Computed values

Formula  Space group  Case  Method  Remark  Result
PdAuAl4  P4/mmm  (101) surface, 6.9 Å film  MACE-MPA-0 (machine-learned potential)  -  surface formation energy 0.9 J m-2
Ca3MnNiO6  R-3c  -  r2SCAN  not the ground state  computed largest eigenvalue gap in the neighborhood of the Fermi level 2.273 eV; computed HOMO-LUMO gap 2.273 eV
Ba2SeTe  P4/mmm  (110) face, 16.9 Å film  HISS+SOC  -  computed min. direct gap 2.522 eV
AgBC4N4  P-43m  zirconium-on-silver substitution (Zr_Ag), 1 in 4  AM05  -  M_tot per cell 0.999 Bohr magnetons; largest on-site spin moment 0.414 Bohr magnetons
BaCaZnSb2  Cmc21  -  HSE06  -  computed largest eigenvalue gap in the neighborhood of the Fermi level 0.560 eV; computed HOMO-LUMO gap 0.560 eV
CaPtGe  P-62m  (10-10) face, 18.2 Å film  r2SCAN  -  WF 2.8 eV
TiNiSi  P-62m  (10-10) face, 5.2 Å film  BEEF-vdW  -  WF 3.8 eV
Ni3In4  C2/m  (001) face, 14.7 Å film  PBEsol  -  average DOS within approximately ±0.2 eV of the Fermi level 0.579 states/eV per atom